Relaxed structures from a DFT study of a free-standing (111) film of 5 cation layers cut from rhombohedral (R3) HfO2; indexed on a 5.1 × 5.1 × 5.1 Å cell, at +1.5% biaxial strain, bare, faces named by its polarization as cut

They can include metastable forms, forms that only their symmetry keeps from distorting, and reference structures, such as a clean host or a free molecule. Many lattices were held, and may come from another functional. Learned potentials proposed many of the starting structures, and made any amorphous part.

A film (20 Hf and 40 O atoms), relaxed in r2SCAN+rVV10:
60
Lattice="7.2389 0 0 3.6194 6.2691 0 0 0 27.9" pbc="T T F"
O 2.166 1.987 6.977
O 5.121 0.905 7.255
O 3.871 4.215 7.409
O 7.534 4.483 7.454
Hf 9.448 5.443 7.946
O 0.428 0.32 8.122
Hf 3.805 2.176 8.075
Hf 7.806 2.409 8.083
Hf 5.592 5.127 8.202
O 5.817 3.094 8.728
O 3.142 0.352 9.083
O 2.029 3.389 9.094
O 9.373 5.995 9.89
O 5.003 4.982 10.213
O 7.475 1.952 10.311
O 3.936 2.343 10.413
Hf 3.961 0.148 10.926
Hf 5.808 3.121 10.856
Hf 0.145 0.03 11.145
Hf 1.978 3.004 11.08
O 7.552 4.381 11.07
O 2.118 0.939 11.678
O 5.583 1.153 11.951
O 3.053 4.473 12.032
O 5.648 3.834 12.835
O 8.5 2.812 13.165
O 0.239 0.179 13.331
O 7.361 6.049 13.268
Hf 2.109 0.987 13.818
Hf 3.88 4.247 13.882
Hf 5.483 0.834 13.985
O 3.841 2.215 13.955
Hf 7.28 4.112 14.07
O 9.269 5.06 14.62
O 5.475 5.282 14.904
O 6.552 2.283 14.983
O 1.937 1.719 15.771
O 4.758 0.644 16.074
O 3.642 3.876 16.175
O 7.371 4.254 16.298
Hf 7.47 2.089 16.826
Hf 9.225 5.126 16.774
Hf 5.35 4.896 16.891
O 0.105 0.007 16.954
Hf 3.606 1.963 17.041
O 5.525 2.878 17.563
O 2.759 0.172 17.761
O 1.856 3.18 17.887
O 8.895 5.84 18.752
O 7.28 1.746 18.927
O 3.73 1.971 19.243
O 5.064 4.868 19.188
Hf 6.853 6.043 19.636
Hf 5.665 2.779 19.667
Hf 1.792 2.83 19.889
Hf 10.563 6.105 19.984
O 7.267 4.037 20.242
O 1.772 0.848 20.61
O 2.86 4.286 20.716
O 5.818 1.188 20.923
